First-principles data

Task: estimate the r2SCAN meta-GGA result for TeSeO6 in R-3, #148 (uniaxial strain ∥ [0001]: +2.4%).
Answer: static permittivity 18

Task: estimate the r2SCAN meta-GGA result for ScAcSO6 in P312, #149.
Answer: static permittivity 18

Task: estimate the DFT (PBEsol) result for Rb2MgCdF6 in Fm-3m (+2.25% biaxial strain in the (001) plane, other dimensions held).
Answer: static permittivity 10

Q: What does DFT (PBEsol) give for Tl2CaSiSe4 in I-42m, #121 (remark: doubtful)?
A: The static permittivity is 24.

Task: estimate the r2SCAN meta-GGA result for Zn2Mg2BeTe5 in R3m, #160.
Answer: static permittivity 9

Q: What does r2SCAN meta-GGA give for ScLuS2O6ClF in Pm, #6?
A: The static permittivity is 10.

Q: What does r2SCAN+D3(BJ) give for ScK2RbCl6 in R-3, #148 (uniaxial strain ∥ [11-20]: +1%)?
A: The static permittivity is 6.

Task: estimate the r2SCAN meta-GGA result for Y2GeO5 in Cmc21 (+2% biaxial strain in the (001) plane, other dimensions held).
Answer: static permittivity 14